With DFT-r2SCAN, we obtain for P trapped at a vacancy of Al in TiAl (P4/mmm) (P next to 8 Ti and 4 Al, including the vacancy's formation, P taken from PH3 with release of H2, removed Al referred to the pure element) (remark: not checked against measurements; run without spin, though r2SCAN would give the crystal moments) a solution energy without ZPE correction of -0.49 eV and a solution energy E_sol including zero-point energy of -0.70 eV. Calculations on Ag at an interstitial site in Zr (P63/mmc, no. 194) with DFT-r2SCAN (remark: not checked against measurements) yield a dissolution energy of Ag, referenced to bulk Ag of 2.39 eV. With r²SCAN+rVV10, we obtain for one HCl molecule in low-density a-SiO2 (guest in the most stable position of one cell, its centre 3.22 Å from the nearest atom of the empty glass, nearest guest–host pair H–O at 1.97 Å) (remark: not checked against measurements; the glass is a bond-switching model) an incorporation energy E_inc (free-gas reference, negative means bound) of -0.45 eV and a ZPE correction to the solution energy of 0.05 eV. With r²SCAN on r²SCAN+rVV10 geometries, we obtain for one Ar atom in SiOₓ (amorphous, x = 1.75, cell formula Si40O70) (guest in the most stable position of one cell, its centre 3.2 Å from the nearest atom of the empty glass, nearest guest–host pair Ar–O at 3.25 Å) (remark: not checked against measurements; the glass is a bond-switching model) an incorporation energy E_inc (free-gas reference, negative means bound) of -0.09 eV. Calculations on a Ru-on-Sc substitution in Al3Sc (Pm-3m, no. 221) (chemical potentials bounded by the elemental phases or spontaneous vacancy formation, competing compounds not considered) with optB86b-vdW on r²SCAN geometries (remark: not checked against measurements) yield a defect formation energy of dissolved Ru, Al-rich chemical potentials, bulk Ru reference of -0.27 eV and a defect formation energy of dissolved Ru, Sc-rich chemical potentials, bulk Ru reference of 1.64 eV. With PBE0-D3(BJ) on r²SCAN+rVV10 geometries, we obtain for one CO molecule in Si32P4O74 model of phosphosilicate glass with one phosphorus atom per eight silicon atoms (guest in the most stable position of one cell, its centre 2.93 Å from the nearest atom of the empty glass, nearest guest–host pair C–O at 2.82 Å) (remark: not checked against measurements; the glass is a bond-switching model) an incorporation energy E_inc (free-gas reference, negative means bound) of -0.25 eV. With RPBE on rescaled r²SCAN geometries, we obtain for interstitial F in RhAl (Pm-3m) (most stable site, F next to 2 Al, F taken from F2 gas) (remark: not checked against measurements) a solution energy without ZPE correction of 1.13 eV and a solution energy including r2SCAN zero-point energy of 1.17 eV. With rev-vdW-DF2 on r²SCAN+rVV10 geometries, we obtain for one triplet O2 molecule in Si27C18O45H54 supercell representing low-k OSG (SiCOH) with 2 terminal methyls per 3 Si (guest in the most stable position of one cell, its centre 2.82 Å from the nearest atom of the empty glass, nearest guest–host pair O–H at 2.61 Å) (remark: not checked against measurements; the glass is a bond-switching model; the search can miss sites where the gas takes an electron or reacts) an incorporation energy E_inc (free-gas reference, negative means bound) of -0.24 eV. With DFT-r2SCAN, we obtain for an extra Fe atom in amorphous SiO2 (charge +2, Fermi level at mid-gap, mean over cells' lowest sites) (remark: not checked against measurements; a learned potential made the glass) a dissolution energy relative to bulk Fe of 3.48 eV and a solution energy relative to an isolated Fe atom of -1.15 eV. With r²SCAN+rVV10 on rescaled r²SCAN geometries, we obtain for C at an interstitial site in V (Im-3m, no. 229) (most favorable C site, 6-fold coordinated by V, μ_C = μ(diamond)) (remark: the same calculation in r2SCAN missed its lab check on heats of solution; run without spin, though r2SCAN would give the crystal moments) a solution energy without ZPE correction of -1.24 eV. With RPBE on r²SCAN geometries, we obtain for substitutional Co in W (Pm-3n, no. 223) (energetically preferred site among the inequivalent ones) (remark: not checked against measurements) a dissolution energy of Co, referenced to bulk Co of 0.55 eV. With r²SCAN+rVV10 on rescaled r²SCAN geometries, we obtain for vacancy-trapped fluorine in Ru (P63/mmc, no. 194) (fluorine uptake from gaseous F2 at a site bordered by 3 Ru, counting the cost of creating the vacancy) (remark: not checked against measurements) a solution energy without ZPE correction of 1.71 eV and a solution energy including r2SCAN zero-point energy of 1.73 eV. Calculations on one He atom in Ga2O3 in the amorphous state (guest in the most stable position of one cell, its centre 2.3 Å from the nearest atom of the empty glass, nearest guest–host pair He–O at 2.38 Å) with r²SCAN+rVV10 (remark: not checked against measurements; a learned potential made the glass) yield an incorporation energy E_inc (free-gas reference, negative means bound) of 0.20 eV and a ZPE correction to the solution energy of 0.05 eV. With r²SCAN on r²SCAN+rVV10 geometries, we obtain for one CO molecule in Si40O40N18C10H14 model of amorphous SiOCN with 11 at.% hydrogen (guest in the most stable position of one cell, its centre 2.73 Å from the nearest atom of the empty glass, nearest guest–host pair O–H at 2.47 Å) (remark: not checked against measurements; the glass is a bond-switching model; for the intact gas, which may also react with the glass) an incorporation energy E_inc (free-gas reference, negative means bound) of -0.14 eV. With rev-vdW-DF2 on r²SCAN+rVV10 geometries, we obtain for one N2 molecule in amorphous SiBCN with 8% H (modelled as Si28B24N54C8H10) (at one cell's lowest site, centred 3.06 Å from the nearest atom of the undisturbed glass, closest contact N to H 2.64 Å) (remark: not checked against measurements; the glass is a bond-switching model; for the intact gas, which may also react with the glass) an incorporation energy E_inc (free-gas reference, negative means bound) of -0.39 eV. Calculations on a single interstitial Cu atom in a-Ta3N5 (total charge +1, EF halfway between the band edges, sample mean over cells with the metal at each cell's lowest-energy site) with HSE06 on r²SCAN geometries (remark: not checked against measurements; a learned potential made the glass) yield a solution energy relative to an isolated Cu atom of -3.75 eV. With DD-PBE0 on r²SCAN geometries, we obtain for an extra Ba atom in amorphous Si3N4 (charge +2, Fermi level at mid-gap, mean over cells' lowest sites) (remark: not checked against measurements; a learned potential made the glass; the guest binds to a flaw of the glass in some cells) a solution energy relative to an isolated Ba atom of -2.76 eV. With DD-PBE0 on r²SCAN geometries, we obtain for an extra Ga atom in amorphous Al2O3 (charge +1, Fermi level at mid-gap, mean over cells' lowest sites) (remark: not checked against measurements; a learned potential made the glass) a solution energy relative to an isolated Ga atom of -2.28 eV. With HSE06 on r²SCAN geometries, we obtain for an interstitial La in organosilicate glass (SiCOH) with CH2 making up a quarter of the inter-silicon bridges (net charge 0, mean of per-cell minimum-energy sites) (remark: not checked against measurements; the glass is a bond-switching model) a solution energy relative to an isolated La atom of -2.37 eV. With rev-vdW-DF2 on r²SCAN+rVV10 geometries, we obtain for one N2 molecule in BPSG oxide with atomic ratios B/Si = 3/14 and P/Si = 2/14 (simulation cell Si28B6P4O75) (guest in the most stable position of one cell, its centre 3.13 Å from the nearest atom of the empty glass, nearest guest–host pair N–O at 2.96 Å) (remark: not checked against measurements; the glass is a bond-switching model) an incorporation energy E_inc (free-gas reference, negative means bound) of -0.27 eV. With r²SCAN+rVV10 on r²SCAN geometries, we obtain for an interstitial Al in organosilicate glass (SiCOH) with CH2 making up a quarter of the inter-silicon bridges (total charge +2, EF halfway between the band edges, sample mean over cells with the metal at each cell's lowest-energy site) (remark: not checked against measurements; the glass is a bond-switching model) a dissolution energy relative to bulk Al of 3.99 eV and a solution energy relative to an isolated Al atom of 0.25 eV. With PBE0-D3(BJ) on r²SCAN+rVV10 geometries, we obtain for one He atom in Zr2Al2O7 in the amorphous state (guest in the most stable position of one cell, its centre 2.55 Å from the nearest atom of the empty glass, nearest guest–host pair He–O at 2.57 Å) (remark: not checked against measurements; a learned potential made the glass) an incorporation energy E_inc (free-gas reference, negative means bound) of 0.10 eV. Calculations on a single interstitial K atom in a-Ti42C17N41 (largest-void insertion with ionic relaxation, mean of the per-site values) with DFT-r2SCAN (remark: not checked against measurements; a learned potential made the glass) yield a dissolution energy relative to bulk K of 0.97 eV. Calculations on one He atom in TiO2 in the amorphous state (guest in the most stable position of one cell, its centre 2.32 Å from the nearest atom of the empty glass, nearest guest–host pair He–O at 2.40 Å) with r²SCAN+rVV10 (remark: not checked against measurements; a learned potential made the glass) yield an incorporation energy E_inc (free-gas reference, negative means bound) of 0.15 eV and a ZPE correction to the solution energy of 0.05 eV.